Calculated properties

## LiNiBi (P6₃/mmc, hexagonal)
r2SCAN+rVV10 results
theoretical density: 9.05 g/cm3
cohesive energy of the solid: 3.19 eV/atom
density of states at the Fermi level: 0.405 per eV per atom

## BaRu2SiC (Cmcm)
DFT (PBEsol) results
atomic volume: 17 A^3/atom

## Ag₇Hg₄AlSn₃TcTe₈Se₈ (P1, triclinic)
r2SCAN+rVV10 results
formation energy from the elements: -0.2 eV/atom

## LaNbO₄ (lanthanum orthoniobate) (P2/c, monoclinic), face: (0 1 0), rich: Nb
r2SCAN+rVV10 results
E_surf of the energetically preferred (010) termination in the Nb-rich limit: 0.84 J/m2

## CsPaTeO₆ (Imma, orthorhombic)
DFT (r2SCAN) results
formation energy from the elements: -2.4 eV/atom

## Zr4O (R-3m)
DFT (r2SCAN) results
theoretical density: 6.26 g/cm3
cohesive energy of the solid: 6.13 eV/atom
density of states at the Fermi level: 0.612 per eV per atom

## Ag₂Al₆AsP₃S₄ (Pmc2₁, orthorhombic)
HSE06 with spin-orbit coupling where it matters, averaged at 300 K, over all directions results
average effective mass of holes with the HSE06 hybrid functional: 0.65 mₑ

## ScFe4B (P6/mmm)
DFT (r2SCAN) results
shear modulus: 90 GPa
modulus of elasticity: 229 GPa